DFT results

According to DFT-PBEsol, MgZnSSe (P63mc, No. 186) has a min. optical phonon freq. at Γ (imag. as negative) of 35.23 cm⁻¹, a mean κ_lat (T = 300 K) of 12.42 W/m·K, a lattice thermal conductivity perpendicular to the c axis at 300 K of 14.29 W/m·K, a phonon thermal conductivity along the c-axis at 300 K of 8.677 W/m·K and a lattice thermal conductivity (κ_xx + κ_yy + κ_zz)/3 at 300 K with one isotope per element of 12.93 W/m·K.
According to r2SCAN+D3(BJ), AuCdI3 (C2/m, No. 12) has a formation energy of -0.61 eV/atom.
At the DFT-PBEsol level, CdS (P42/mnm) (remark: doubtful) shows a static relative permittivity of 9.1. When CdS (P63mc) is measured, the static permittivity is 8.9 (300 K).
According to DFT-PBEsol, Ta4W3Al (Pmmm) has an electronic density of states near the Fermi level (within about 0.2 eV) of 0.524 states/eV per atom, a G_VRH of 74.57 GPa, a modulus of elasticity (Hill average) of 202.4 GPa, a ν_H of 0.357, an isotropic aggregate V_P of 4.524 km s⁻¹ and a speed of sound (shear waves, polycrystal) of 2.135 km s⁻¹.
According to hybrid DFT (HSE06), Mg2TaN3 (C2/m, No. 12) (remark: doubtful: it includes the strain energy of another functional's geometry) has a structural energy difference relative to the C2/c form of -5.67 meV per atom.
According to DFT-PBEsol, Ir2SnPb3 (Pn-3m) (+3% shear strain between [001] and [110]) has a min. optical phonon freq. at Γ (imag. as negative) of 46.53 cm⁻¹.
According to DFT (LDA), Cu2InAlSe2S2 (P1, No. 1) has a hole effective mass (harmonic mean over directions) of 0.369 m_e.
According to DFT (LDA), BAl3P3As (Pm, No. 6) has an average volume per atom of 18.2 A^3/atom.